Simulation summary

With rev-vdW-DF2, we obtain for SiCl3I* decomposition to SiCl2I* + Cl* on the Si termination of C49-TiSi2(021) in the a < c < b cell setting a breaking Si-Cl bond distance at the TS of 2.27 Å, a magnitude of the imaginary vibrational wavenumber at the saddle point, slab kept rigid of 73 1/cm, a transition-state net Bader charge of the adsorbate of -0.36 e and a zero-point energy correction to the forward activation energy of -0.03 eV.